Calculated properties

| Formula | Case | Functional | Remark | Result |
|---|---|---|---|---|
| SiO<sub>2</sub>(101) (α-cristobalite, single SiOH: 4.9 nm⁻²) | O atom (in C5O5W; bonded to C; 3.6 Å above the adsorbate-free surface's top heavy atom; one of 4 alike) of the adsorbed product of the step W(CO)6 → W(CO)5* + CO, θ = 0.61 nm⁻² | HSE06 ΔSCF on r2SCAN+rVV10 geometries | its lab check passed, but had no case like this; the product may have lower forms | core-level O 1s binding energy (from the vacuum level of the adsorbate-free surface, calibrated to one measured line) 538.80 eV; core-level O 1s binding-energy shift (relative to the substrate's own line) 0.85 eV |
| amorphous indium-zinc oxide (2:1 In:Zn) | In atom (bonded to 5 O and 1 H; to 6 O without the defect; 1.99 Å from the defect) at an O vacancy holding two H (charge 0; as two H on metals; the missing O was bonded to 4 In; nearest metals In at 1.9 Å, In at 2.1 Å, In at 2.4 Å, In at 2.6 Å and In at 3.4 Å) | HSE06 on r2SCAN geometries | such values missed their lab check, which had only other elements; a learned potential made the glass; the sign means little, as η is near 1 | quadrupole coupling C_Q of ¹¹⁵In -175 MHz |
| hydroxylated h-La<sub>2</sub>O<sub>3</sub>(0001) with 10.0 OH nm⁻² | Si atom (in Cl3Si; bonded to 3 Cl, and to O of the surface) of reacted SiCl4 (split into Cl3Si (on O) and Cl (on La)), θ = 0.83 nm⁻² | PBEsol ΔSCF on r2SCAN+rVV10 geometries | its lab check passed, but had no case like this; one of several forms of this termination; the surface is metastable, as it has a lower form; other products may be lower; a little less sure, as it converged slowly | core-level Si 2p3/2 binding energy (from the vacuum level of the adsorbate-free surface, calibrated to one measured line) 106.51 eV |
| EtSH adsorbed on hydroxylated monoclinic ZrO2(-111), with 2.3 terminal OH, 2.3 bridging OH and 2.3 H2O per nm² | not dissociated, surface concentration 0.75E14 cm-2 | r2SCAN+rVV10 | - | net Bader charge on the adsorbate 0.07 e; vacuum level shift on adsorption -0.34 eV |